Simulation summary

Crystal, Space group, Method, Energy difference between the n-type and p-type doping limits [eV]
orthorhombic indium monosulfide, #58, "derived from HSE06, and from the study of doping limits (r²SCAN+rVV10, against HSE06's band edges)", 2.01
CdSnSbP, #24, "derived from HSE06, and from the study of doping limits (r²SCAN+rVV10, against HSE06's band edges)", 0.97
HgCd2Te3, Cc, "derived from HSE06, and from the study of doping limits (r²SCAN+rVV10, against HSE06's band edges)", 1.40
SrSnN2, Pna21, "derived from HSE06, and from the study of doping limits (r²SCAN, against HSE06's band edges)", 2.09
Sr2AlSbO6, #225, "derived from HSE06, and from the study of doping limits (r²SCAN, against HSE06's band edges)", 2.57
Ag2InGaTe4, #82, "derived from HSE06, and from the study of doping limits (r²SCAN+rVV10, against HSE06's band edges)", 0.88
AuP2, #14, "derived from HSE06, and from the study of doping limits (r²SCAN, against HSE06's band edges)", 1.24
K2SrCdSb2, #26, "derived from HSE06, and from the study of doping limits (r²SCAN, against HSE06's band edges)", 1.21
Sr2SeS, #166, "derived from HSE06, and from the study of doping limits (r²SCAN+rVV10, against HSE06's band edges)", 5.08
LiCuIn2Se4, #82, "derived from HSE06, and from the study of doping limits (r²SCAN, against HSE06's band edges)", 1.21
GaAl2As3, #9, "derived from HSE06, and from the study of doping limits (r²SCAN, against HSE06's band edges)", 2.66
Ge3TeSe2, #12, "derived from HSE06, and from the study of doping limits (r²SCAN+rVV10, against HSE06's band edges)", 1.31
indium monoselenide (InSe), #58, "derived from HSE06, and from the study of doping limits (r²SCAN+rVV10, against HSE06's band edges)", 1.81
Hg2CdSe2S, #36, "derived from HSE06, and from the study of doping limits (r²SCAN+rVV10, against HSE06's band edges)", 1.36
Ag2InGaSe4, I-4, "derived from HSE06+D3, and from the study of doping limits (r²SCAN, against HSE06's band edges)", 1.32
orthorhombic antimony triselenide, -, "derived from HSE06, and from the study of doping limits (r²SCAN+rVV10, against HSE06's band edges)", 0.98